| crystal | space group | method | superconducting critical temperature T$_c$ at μ* = 0.10 [K] | superconducting critical temperature T$_c$ at μ* = 0.16 [K] |
|---|---|---|---|---|
| HfCuGe | I4/mmm | DFT-r2SCAN | 0.00 | 0.00 |
| CaIn | I4/mmm | DFT-r2SCAN | 0.11 | 0.00 |
| MoSi2-type TaNi$_2$ | - | DFT-r2SCAN | 0.11 | 0.00 |
| Y3RhAu2In3 | P-62m | PBEsol with spin–orbit coupling | 0.85 | 0.22 |
| HfTi$_3$N$_4$ | Pm-3m | DFT-r2SCAN | 17 | 11 |
| YZnSn | P63/mmc | PBEsol with spin–orbit coupling | 0.00 | 0.00 |
| MgAgAu$_2$ | I4/mmm | PBEsol with spin–orbit coupling | 0.00 | 0.00 |
| La5B2N6 | C2/m | DFT-r2SCAN | 0.00 | 0.00 |
| Pt5AlP | P4/mmm | PBEsol with spin–orbit coupling | 0.00 | 0.00 |
| rhombohedral CaC$_6$ | - | DFT-r2SCAN | 17 | 9.9 |
| Nb4Mo3Ru | Pmmm | DFT-r2SCAN | 0.10 | 0.00 |
| Ag$_3$SnTe$_4$ | I-42m | PBEsol with spin–orbit coupling | 0.11 | 0.00 |
| tungsten digermanide | I4/mmm | PBEsol with spin–orbit coupling | 0.72 | 0.00 |
| BaNi2Ga | R-3m | DFT-r2SCAN | 0.00 | 0.00 |
| Ta | Im-3m | PBEsol with spin–orbit coupling | 9.4 | 6.2 |
| LaRh$_2$Sn$_2$ | P4/nmm | PBEsol with spin–orbit coupling | 2.4 | 1.1 |
| NbPd$_8$ | I4/mmm | DFT-r2SCAN | 0.00 | 0.00 |
| W2C | Pbcn | PBEsol with spin–orbit coupling | 7.4 | 4.1 |
| CrSi2-type HfSn$_2$ | - | PBEsol with spin–orbit coupling | 0.17 | 0.00 |
| delta-Ni$_5$Ga$_3$ | - | DFT-r2SCAN | 0.00 | 0.00 |
| Pd$_7$Se$_4$ | P2$_1$2$_1$2 | DFT-r2SCAN | 0.48 | 0.00 |
| A15 Nb$_3$Bi | - | PBEsol with spin–orbit coupling | 0.82 | 0.11 |
| Bi$_3$Se$_4$ | R-3m | PBEsol with spin–orbit coupling | 3.3 | 1.6 |
| InP3 | R-3m | DFT-r2SCAN | 0.00 | 0.00 |
| Nb$_2$AuSn | I4/mmm | DFT-r2SCAN | 0.00 | 0.00 |
| La$_2$NiSb$_4$ | P-4m2 | PBEsol with spin–orbit coupling | 0.42 | 0.00 |
| ZrRhIn$_5$ | P4/mmm | DFT-r2SCAN | 0.80 | 0.15 |
| HfTiB4 | P6/mmm | PBEsol with spin–orbit coupling | 0.00 | 0.00 |
| sudburyite (palladium antimonide) | P6$_3$/mmc | PBEsol with spin–orbit coupling | 1.4 | 0.48 |
| HfCuSi$_2$ | P4/nmm | PBEsol with spin–orbit coupling | 0.45 | 0.00 |
| Heusler YCu$_2$In | Fm-3m | DFT-r2SCAN | 0.24 | 0.00 |
| YZr$_4$N$_4$ | I4/m | DFT-r2SCAN | 6.2 | 2.3 |